Simulation summary

Q: What does LDA give for Bi substituting for Si in high-pressure clinoenstatite (MgSiO3) in C2/c (1 in 8) (remark: doubtful: it includes the strain energy of another functional's geometry)?
A: The substitution energy E$_{sub}$ is 7.85 eV.

Task: estimate the WC result for Se incorporated on the N sublattice (next to 1 Al and 3 Ga) in AlGa$_{3}$N$_{2}$P$_{2}$ in P3m1, No. 156 (substitution level 1/8) (remark: doubtful: it includes the strain energy of another functional's geometry).
Answer: substitution energy E$_{sub}$ 0.61 eV

Q: What does LDA give for Ca substituting for Ta (site 2 of 2) in 6R-TaS2 in R3m (1 in 8) (remark: doubtful: it includes the strain energy of another functional's geometry)?
A: The substitution energy E$_{sub}$ is 1.52 eV.

Task: estimate the PBEsol result for Cr substituting for Ta in double perovskite Sr2AlTaO6 in Fm-3m (1 in 4).
Answer: substitution energy E$_{sub}$ 5.06 eV

Task: estimate the PBEsol result for Na incorporated on the Sr sublattice in Ga$_{5}$Pd$_{2}$Sr in Immm, No. 71 (substitution level 1/4).
Answer: substitution energy E$_{sub}$ 1.79 eV

Q: What does HSE06 give for Mn incorporated on the Sc sublattice (site 1 of 2) in TiSc$_{2}$O$_{5}$ in Cmc2$_{1}$, No. 36 (substitution level 1/12) (remark: doubtful: it includes the strain energy of another functional's geometry)?
A: The substitution energy E$_{sub}$ is 4.97 eV.

Q: What does LDA give for Si incorporated on the Ge sublattice in Sc$_{8}$Ge$_{3}$BiTe$_{4}$ in R$\bar{3}$m, No. 166 (substitution level 1/6) (remark: doubtful: it includes the strain energy of another functional's geometry)?
A: The substitution energy E$_{sub}$ is 0.36 eV.

Q: What does r2SCAN give for Hf incorporated on the Cu sublattice in Al$_{3}$Cu$_{2}$ in P$\bar{3}$m1, No. 164 (substitution level 1/12) (remark: doubtful)?
A: The substitution energy E$_{sub}$ is 1.98 eV.

Task: estimate the SOGGA11 result for Mg substituting for In in Ti2InN in P63/mmc (1 in 8).
Answer: substitution energy E$_{sub}$ 0.18 eV

Task: estimate the HSE06 result for As incorporated on the Si sublattice in AlCo$_{2}$Si in Fm$\bar{3}$m, No. 225 (substitution level 1/8) (remark: doubtful: it includes the strain energy of another functional's geometry).
Answer: substitution energy E$_{sub}$ 1.25 eV

Q: What does HSE06 give for S incorporated on the O sublattice in Zn$_{2}$KBO$_{3}$Br$_{2}$ in R32, No. 155 (substitution level 1/12)?
A: The substitution energy E$_{sub}$ is 2.91 eV.

Task: estimate the optPBE-vdW result for Sr incorporated on the Ca sublattice in SnIn$_{8}$Ca$_{2}$ in Cmmm, No. 65 (substitution level 1/6) (remark: doubtful: it includes the strain energy of another functional's geometry).
Answer: substitution energy E$_{sub}$ 0.03 eV

Q: What does HSE06 give for Cd incorporated on the Al sublattice in AlTi$_{3}$C in R$\bar{3}$m, No. 166 (substitution level 1/7)?
A: The substitution energy E$_{sub}$ is 0.61 eV.

Task: estimate the SevenNet-0 (machine-learned potential) result for Sr incorporated on the Ba sublattice (site 2 of 2) in Cu$_{4}$Ba$_{3}$P$_{4}$ in P$\bar{3}$m1, No. 164 (substitution level 1/9).
Answer: substitution energy E$_{sub}$ -0.12 eV

Q: What does PBEsol give for Mn substituting for Zr in beta-ZrSi in Cmcm (1 in 12)?
A: The substitution energy E$_{sub}$ is 2.70 eV.

Q: What does PBEsol give for Ni substituting for Au (next to 9 Au and 1 In) in Au5In in P4/mmm (1 in 20)?
A: The substitution energy E$_{sub}$ is 0.46 eV.

Task: estimate the r2SCAN result for Co incorporated on the Pt sublattice in PtBa$_{6}$As$_{2}$ in P$\bar{1}$, No. 2 (substitution level 1/4).
Answer: substitution energy E$_{sub}$ 3.82 eV

Task: estimate the PET-OMat-S (machine-learned potential) result for Nb incorporated on the Ta sublattice (site 1 of 3) in TaTiC$_{2}$ in P4mm, No. 99 (substitution level 1/12).
Answer: substitution energy E$_{sub}$ 0.32 eV

Task: estimate the PET-OMat-S (machine-learned potential) result for V substituting for Ta in ZrTaS2Te2 in P3m1 (1 in 4) (remark: doubtful: it includes the strain energy of another functional's geometry).
Answer: substitution energy E$_{sub}$ 0.03 eV

Task: estimate the LAK result for Pb incorporated on the Cu sublattice in InCuGe$_{2}$O$_{6}$ in R3, No. 146 (substitution level 1/4) (remark: doubtful: it includes the strain energy of another functional's geometry).
Answer: substitution energy E$_{sub}$ 0.92 eV

Task: estimate the vdW-DF-cx result for Bi substituting for V in MgV2O4 in I41/amd (1 in 8) (remark: doubtful: it includes the strain energy of another functional's geometry).
Answer: substitution energy E$_{sub}$ 5.19 eV

Q: What does r2SCAN give for Sc incorporated on the vanadium sublattice in 1T-VS$_{2}$ (substitution level 1/9) (remark: doubtful: it includes the strain energy of another functional's geometry)?
A: The substitution energy E$_{sub}$ is -1.36 eV.

Q: What does HSE06 give for Ga incorporated on the Cd sublattice in H$_{2}$Cd$_{2}$SO$_{6}$ in C2/c, No. 15 (substitution level 1/8)?
A: The substitution energy E$_{sub}$ is 1.24 eV.

Q: What does SevenNet-0 (machine-learned potential) give for As incorporated on the S sublattice (6-fold site) in CuUCsS$_{3}$ in Cmcm, No. 63 (substitution level 1/18)?
A: The substitution energy E$_{sub}$ is 1.78 eV.

Task: estimate the HSE06 result for Sn substituting for Si (site 3 of 6) in GeSi3 in P3m1 (1 in 24) (remark: doubtful: it includes the strain energy of another functional's geometry).
Answer: substitution energy E$_{sub}$ 0.60 eV

Q: What does SOGGA give for Cu incorporated on the Pt sublattice (12-fold site) in InPt$_{5}$Ge in P4/mmm, No. 123 (substitution level 1/20) (remark: doubtful: it includes the strain energy of another functional's geometry)?
A: The substitution energy E$_{sub}$ is -0.09 eV.

Q: What does r2SCAN+D3(BJ)-ATM give for S incorporated on the N sublattice (site 6 of 7) in Ga$_{3}$In$_{4}$N$_{7}$ in Cm, No. 8 (substitution level 1/21)?
A: The substitution energy E$_{sub}$ is 0.38 eV.

Q: What does PBEsol give for Al incorporated on the Ge sublattice (site 8 of 9) in Ge$_{9}$C in R3m, No. 160 (substitution level 1/36)?
A: The substitution energy E$_{sub}$ is 0.17 eV.

Task: estimate the MS-PBEl result for P substituting for S (site 6 of 8) in CdZn7S8 in Pm (1 in 16) (remark: doubtful: it includes the strain energy of another functional's geometry).
Answer: substitution energy E$_{sub}$ 2.22 eV

Task: estimate the HSE06 result for Cu incorporated on the Ag sublattice (site 2 of 3) in Ag$_{5}$Pt in P$\bar{6}$m2, No. 187 (substitution level 1/20).
Answer: substitution energy E$_{sub}$ 0.21 eV

Task: estimate the LDA result for Te incorporated on the S sublattice in Zn$_{3}$CdS$_{2}$Se$_{2}$ in P$\bar{4}$m2, No. 115 (substitution level 1/8) (remark: doubtful: it includes the strain energy of another functional's geometry).
Answer: substitution energy E$_{sub}$ 1.08 eV

Task: estimate the r2SCAN result for Hf incorporated on the Ti sublattice in WTiZr$_{3}$Si$_{3}$ in P$\bar{6}$c2, No. 188 (substitution level 1/4).
Answer: substitution energy E$_{sub}$ 0.34 eV